r²SCAN+rVV10 predicts that a zero-bias junction of w-Al0.67Sc0.33N(0001) with Ta-terminated TaN(111) on both sides (8 cation planes thick, ordered alloy with zigzag chains of the rarer cation, rock-salt TaN strained to fit the film, abrupt single-domain model, polarized from bottom to top, with one N vacancy in the outermost layer at the top interface, one per 55 Å², neutral cell) (remark: not checked against measurements; the electrode is strained by up to 5.4%; an electrode reconstructed) has a distance from the emptied site to the nearest Ta (after relaxation) of 2.91 Å, a distance from the emptied site to the nearest Sc (after relaxation) of 2.00 Å, a distance from the emptied site to the nearest N (after relaxation) of 2.96 Å and a distance from the emptied site to the nearest Al (after relaxation) of 1.80 Å.